Calculated properties

| Crystal | Symmetry | System | Theory | Remark | Result |
|---|---|---|---|---|---|
| hafnium silicate | #141 | Zn substituting for Hf, spin state with total moment 1 μB for defect charge +1 and 0 μB for defect charge 0 | HISS | the same atoms are lower as another defect; from an extrapolated curve; such barriers missed their lab check, and real ones can be far lower | classical hole capture barrier at charge 0 from the configuration coordinate diagram 0.04 eV; Marcus barrier for hole capture in charge state 0 0.04 eV |
| anatase (titanium dioxide) | - | Ni substituting for Ti, charge -1, spin 1/2, about D2d symmetry, nucleus: Ti with 6 O at 1.93 to 2.03 Å, 2.99 Å from the atom with the most spin, mean of 4 alike | HSE06 | hardly checked against measurements for such a metal | ⁴⁷Ti Fermi contact term a_iso 0.34 MHz; ⁴⁷Ti anisotropic hyperfine coupling b (A∥ = a + 2b) -0.20 MHz |
| N_O-H complex near the a-HfO₂/a-In₂O₃ interface | - | at a depth of 0.6 Å in amorphous In₂O₃ from interface 1 | HSE06 | one site in one model; a metastable level; the glass itself may hold the carrier; the passivant doesn't stay bonded at the defect; its depth differs with its charge; this method missed its lab check | defect level (+1/0) above EV of a-In₂O₃ 1.50 eV |
| reaction Ta((CH3)3CN)(HN(CH3)2)(N(CH3)2)2(NH)* → Ta((CH3)3CN)(N(CH3)2)2(NH)* + HN(CH3)2* on N-terminated ε-TaN(10-11) | - | - | r²SCAN+rVV10//rev-vdW-DF2 | the same calculation in rev-vdW-DF2 missed its lab check; only an estimate, as no saddle converged | intrinsic activation energy of the surface step, from the adsorbed reactant 0.64 eV |
| Si(100)(2×1) with 0.5 ML OH and 0.5 ML H paired on each dimer, with OH confined to one side of the row | - | surface Si atom (bonded to H and 2 Si, and to Br of the adsorbate; 1.6 Å below the adsorbate-free surface's top heavy atom) beside reacted Br2 (split into 2 × Br (on Si)), areal coverage of 0.85 per square nanometer | r²SCAN on r²SCAN+rVV10 geometries | the surface is metastable, as it has a lower form; other products may be lower | Bader charge on Si in the ground state 1.11 e; final-state Bader charge of Si, including the core-hole charge -0.01 e |
| gaseous SiH2(NSi2H6) | - | name: (disilylamido)dihydridosilicon | G0W0@ωB97X-D3(BJ)//ωB97X-D3(BJ) | not checked against measurements | binding energy of occupied level 13, counted from the highest, with levels of like energy grouped 26.1 eV |
| monoclinic hafnia | - | Sr substituting for Hf adjacent to an O monovacancy, charge -1, spin 1/2, on the O site with 3 Hf at a mean 2.08 Å, about C1 symmetry, nucleus: Hf with 6 O at 2.05 to 2.18 Å, with the most spin | HSE06 | hardly checked against measurements for such a metal; the orbital term is left out, and may be large; the isotropic part lacks core polarization | ¹⁷⁷Hf principal hyperfine coupling constant (smallest in magnitude) 207 MHz; ¹⁷⁷Hf principal hyperfine coupling constant (middle by magnitude) 214 MHz; hafnium-177 hyperfine interaction tensor eigenvalue farthest from zero 253 MHz |
| Al4Ca | I4/mmm | rearranged defect that began as N on Al's site, begun on the 4d Al site | r2SCAN | not checked against measurements; a host atom left its site as it relaxed | relative formation energy of N (most stable site = 0) under extreme Al-rich conditions, at which a native defect forms at no energy cost 0.67 eV; relative formation energy of N (most stable site = 0) under extreme Ca-rich conditions, at which a native defect forms at no energy cost 0.00 eV; defect formation energy relative to the lowest-energy N site, with chemical potentials halfway between their extremes 0.31 eV |
| amorphous indium-gallium oxide (2:1 In:Ga) | - | H atom (of a hydroxyl; nearest O at 1.020 and 1.54 Å; its O has In at 2.17 Å (which has 6 O), In at 2.20 Å (6 O), In at 2.44 Å (6 O)) at interstitial H (charge +1; as a hydroxyl; nearest metals In at 2.5 Å, In at 2.6 Å, In at 2.8 Å, Ga at 2.8 Å and In at 3.1 Å) | LAK on r²SCAN geometries | such values missed their lab check, which had only other elements; a learned potential made the glass | nuclear quadrupole coupling constant C_Q of ²H 0.147 MHz; quadrupolar asymmetry 0.08 |
| vanadium nitride | #187 | vacancy-mediated Ti diffusion, V-site substitutional–vacancy pair, vacancy also on the V site | r2SCAN | - | Q_Bader(Ti), lowest-energy state 1.77 e; magnetic moment of Ti in the lowest-energy state 0 μ_B; ΔV_rel (ground state) 0.3 Å3; shortest Ti–N interatomic distance in the most stable configuration 2.05 angstrom; shortest Ti–V interatomic distance in the most stable configuration 2.64 angstrom |
| 4H-silicon carbide | - | Al substituting for Si adjacent to antisite C on the Si sublattice, 4H polytype, charge 0, spin 1/2, on the quasi-cubic site of Si and the quasi-cubic site of Si, about C1 symmetry, nucleus: C with 1 C at 1.68 Å and 3 Si at 1.93 to 1.94 Å, 2.6 Å from the atom with the most spin | r²SCAN on HSE06 geometries | - | Voronoi atomic spin population ρ 0.052 electrons |
| bixbyite indium(III) oxide | #206 | Mg substituting for In adjacent to Si substituting for In, charge 0, C1 symmetry, local vibrational mode: the 4th highest of 6 found about its light atoms, mainly a stretch of O-Si | r2SCAN | the structure may be metastable in r2SCAN; further local modes may be missing | mode kinetic energy fraction on O at 1.70 Å from the defect's Si 0.42; KE(defect Si)/KE(mode) 0.20; mode kinetic energy fraction on O at 1.67 Å from the defect's Si 0.14; fraction of the mode's kinetic energy on a nearby O atom 0.09; mode kinetic energy fraction on O at 1.69 Å from the defect's Si 0.04 |
| amorphous gallium-zinc oxide (2:1 Ga:Zn) | - | O atom (bonded to 2 Ga and 1 Zn; 3.33 Å from the defect) at an O vacancy holding one H (charge -1; as H on metal; the missing O was bonded to 2 Ga and 1 Zn; nearest metals Ga at 1.4 Å, Zn at 1.8 Å, Ga at 2.2 Å, Ga at 3.1 Å and Ga at 3.2 Å) | r2SCAN | not checked against measurements; a learned potential made the glass; metals trap two of the electrons; without the cell's charged background, about 0.2 eV higher per unit of positive charge; with the core hole its sign may differ | O 1s binding energy shift in the initial-state approximation, relative to the O mean in the pristine film -0.07 eV; initial-state O 1s core-level binding energy shift relative to the same atom in the defect-free structure -0.09 eV |
| amorphous gallium-zinc oxide (1:1 Ga:Zn) | - | O atom (bonded to 2 Ga and 1 Zn; 2.83 Å from the defect) at an O vacancy holding one H (charge -1; as H on metal; the missing O was bonded to 1 Ga and 2 Zn; nearest metals Zn at 1.5 Å, Zn at 2.1 Å, Ga at 2.7 Å, Ga at 2.9 Å and Ga at 3.4 Å) | LAK on r²SCAN geometries | such values missed their lab check; a learned potential made the glass; metals trap two of the electrons | nuclear quadrupole coupling constant C_Q of ¹⁷O 4.05 MHz |
| SiO₂(101) (α-cristobalite) with 4.9 Si-H per nm² | - | O atom (in OH; bonded to H, and to Si of the surface; accepting an H bond from O) of reacted O3 (split into OH (with H from the slab, on Si) and HO2 (with H from the slab, on Si)), areal coverage of 0.61 per square nanometer | PBEsol ΔSCF on r²SCAN+rVV10 geometries | not checked against measurements; other products may be lower | BE(O 1s) − BE(O 1s, O bonded to O in O₃ gas) -3.10 eV |
| CH3 adsorbed on Al/Co-terminated CoAl(110) precovered with 6.6 Cl per nm² | - | 0.91 nm² cell | r²SCAN+rVV10//rev-vdW-DF2 | the same calculation in rev-vdW-DF2 missed its lab check on clean surfaces; the slab's lower magnetic state isn't used | E_ads (negative if bound) -1.47 eV; E_ads − E_ads(clean surface), positive if weaker 0.84 eV |
| Zr in place of one Pd atom 3.9 Å below the Pd(100) surface | - | - | RPBE on rescaled rev-vdW-DF2 geometries | the same calculation in rev-vdW-DF2 missed its lab check on pure metals | formation energy of substitutional Zr on the Pd site (referenced to the elemental solids) -3.84 eV |
| diffusion of the interstitial N along the coincidence interface of Al3Sc(111) with Ti(0001) | - | heterointerface cell of 1:4 surface cells at 0°, Ti lattice strained to fit by -1.6% and -1.6% | r2SCAN | this method missed its lab check; an idealized interface; the defect probably lies lower away from the interface | migration barrier Em, [101̄] direction 0.73 eV; migration barrier Em, [1̄21̄] direction 0.73 eV; excess migration barrier over bulk for the easiest direction -0.33 eV; migration barrier in the easiest direction minus the bulk's, plus the segregation energy -2.04 eV |
| SiO₂-on-silicon system with (001) substrate orientation | - | Si atom (bonded to 1 H at 1.69 Å and 4 Si at 2.34 to 2.54 Å; bonded to the added H; 8.0 Å into the Si from the other interface) at interstitial H (charge -1; 8.9 Å into the Si from the interface) in a stack | HSE06 ΔSCF | atoms' shifts narrowly missed their lab check; one small model of the interface; the frozen core made Si's shifts 12% too large in test molecules | ΔBE (Si 2p, same atom, with defect minus without) -0.49 eV |
| amorphous phase of TeO₂ | - | reaction Te-O + HF → Te-F + H-O of one molecule with one Te-O bond, product of attack on Te with 4 O ligands, at one bond of length 1.89 Å selected for a low TS, leaving O attached to 2 Te at 107° relative to the bond | r²SCAN+rVV10 | a learned potential made the glass | Bader charge on the attacked Te atom 2.43 e; net atomic charge of the leaving O from Bader analysis -1.26 e; QTAIM charge of the molecule's F atom -0.74 e; transferred-H Bader charge 0.66 e |
| amorphous gallium-zinc oxide (5:1 Ga:Zn) | - | O atom (bonded to 2 Ga and 1 Zn; 2.79 Å from the defect) at an O vacancy (charge +2; the missing O was bonded to 2 Ga and 1 Zn; nearest metals Zn at 2.1 Å, Ga at 2.4 Å, Ga at 2.6 Å, Ga at 2.9 Å and Ga at 3.2 Å) | HSE06 on r²SCAN geometries | such values missed their lab check; a learned potential made the glass | nuclear quadrupole coupling constant C_Q of ¹⁷O 5.68 MHz |
| amorphous InGaZnO_x (In/Ga/Zn molar ratio 1/4/1) | - | Zn atom (bonded to 3 O and 1 H; to 4 O without the defect; 1.69 Å from the defect) at interstitial H (charge -1; as H on metal; nearest metals Zn at 1.7 Å, Zn at 1.7 Å, Ga at 2.6 Å, Ga at 3.1 Å and In at 3.3 Å) | r2SCAN | such values missed their lab check; a learned potential made the glass; usually not the lowest form at this charge; the sign means little, as η is near 1 | nuclear quadrupole coupling constant C_Q of ⁶⁷Zn 11.1 MHz; quadrupolar asymmetry 0.97 |
| Bi-doped rutile TiO₂ with 1 Bi replacing Ti and 1 interstitial H per 16 formula units | - | energetically most favorable arrangement found, stress-free (P1), referred to the ideal rutile cell with a ≤ b | PBEsol on r²SCAN+rVV10 geometries | not checked against measurements; the rutile cell can't hold a distortion that may lower it | a-axis Born effective charge averaged over the Ti atoms 6.04 e; mean Born effective charge Z*bb of Ti 6.13 e; avg. Ti Born effective charge (BEC, cc component) 7.29 e; a-axis Born effective charge averaged over the Bi atoms 4.87 e; mean Born effective charge Z*bb of Bi 4.96 e; avg. Bi Born effective charge (BEC, cc component) 6.09 e |
| amorphous InGaZnO_x (In/Ga/Zn molar ratio 1/3/6) | - | O atom (bonded to 4 Zn; 3.93 Å from the defect) at interstitial H (charge -1; as a hydroxyl; nearest metals Zn at 2.3 Å, Zn at 2.4 Å, Ga at 2.6 Å, Zn at 2.6 Å and In at 3.0 Å) | r2SCAN | not checked against measurements; a learned potential made the glass; metals trap two of the electrons, and in HSE06 such forms are almost never as stable as charge +1; includes a lasting rearrangement of the glass; without the cell's charged background, about 0.2 eV higher per unit of positive charge; with the core hole its sign may differ | O 1s binding energy shift in the initial-state approximation, relative to the O mean in the pristine film -0.34 eV; initial-state O 1s core-level binding energy shift relative to the same atom in the defect-free structure -0.13 eV |
| HZO | #7 | La substituting for Hf adjacent to N substituting for O, polar orthorhombic phase, Hf and Zr in alternate (001) planes, charge +1, spin 1/2, on the O site with 2 Hf and 2 Zr at a mean 2.19 Å, about C1 symmetry, nucleus: Hf with 6 O at 1.97 to 2.27 Å and 1 N at 2.15 Å, 2.15 Å from the atom with the most spin | HSE06 | this charge is never the stable one; the isotropic part lacks core polarization | ¹⁷⁷Hf principal hyperfine coupling constant (smallest in magnitude) -9.99 MHz; ¹⁷⁷Hf principal hyperfine coupling constant (middle by magnitude) -10.3 MHz; hafnium-177 hyperfine interaction tensor eigenvalue farthest from zero -11.0 MHz |
| Si2N2O | Cmc21 | Sc on Si's site, charge +1, spin 1, about C1 symmetry, nucleus: Si with 1 O at 1.61 Å and 3 N at 1.70 to 1.73 Å, 3.36 Å from the atom with the most spin | HSE06 | the isotropic part lacks core polarization | smallest-magnitude principal value of the ²⁹Si hyperfine tensor 13.3 MHz; intermediate-magnitude principal value of the ²⁹Si hyperfine tensor 13.6 MHz; ²⁹Si principal hyperfine coupling constant of largest magnitude 14.2 MHz |
| a single As adatom on bare GaAs(110) | - | - | HSE06//r²SCAN+rVV10 | the same calculation in r2SCAN+rVV10 missed its lab check on barriers; a lower route may have been missed | hopping diffusion barrier E_hop along the lowest-barrier direction 1.129 eV; ΔE_hop, second easiest direction 1.155 eV |
| tungsten interstitial in methylated silica glass (SiCOH) with two methyls per three silicon atoms | - | EF at midgap | r²SCAN+rVV10 on r²SCAN geometries | not checked against measurements; the glass is a bond-switching model; a higher charge may be more stable; no lower charge was tried | most stable charge state 0.00 e |
| Pca2_1 Hf₀.₅Zr₀.₅O₂(111) ferroelectric capacitor with Rh(111) electrodes under short-circuit boundary conditions | - | 6 cation planes thick, ordered alloy, fcc Rh strained to fit the film, abrupt single-domain model, polarization counted from cubic fluorite, with 1/2 O removed and 1/2 N added for each outermost cation at its top interface, polarized away from the top interface | r²SCAN+rVV10 | not checked against measurements | polarization along the film normal for the mid-film structure at zero electric field, with respect to cubic fluorite 34.5 μC cm⁻²; electric displacement field (D) at the film midplane 35.6 μC cm⁻²; mid-film ε⊥ (vs. bulk clamped to the film's in-plane lattice) -0.1 %; average out-of-plane polar off-centering of cations relative to anions in the bulk 0.17 angstrom |
| second transition state of water attack on the SiO₂ model cluster Si(OH)₂F-OSiH₃ in aqueous solution (Si–O cleavage pathway) | - | 1 further explicit water, in pure water, associative path; at this point: 2 H transfers | B3LYP-D4/C-PCM | - | length of the Si–O bond to the leaving group 1.759 angstrom; imaginary-mode frequency νi (magnitude) 191 cm^-1 |
| hafnium carbide | #225 | Ruᵢ diffusion | r2SCAN | - | Q_Bader(Ru), lowest-energy state 0.02 e; magnetic moment of Ru in the lowest-energy state 0 μ_B; ΔV_rel (ground state) 24.5 Å3; shortest Ru–C interatomic distance in the most stable configuration 1.79 angstrom |
| Zn on Hf's site near the interface of amorphous HfO2 on amorphous InGa3Zn2O8 | - | 0.9 Å into the amorphous HfO2 from interface 2, at a site bonded to 6 O | HSE06 | one site in one model; the glass itself may hold the carrier; includes a wider rearrangement of the stack; involves a charge at which the stack's own anions bond to each other; not converged with the cell's size; this method missed its lab check; includes rebonding | total mass-weighted displacement, +2/0 21.1 amu^½ Å |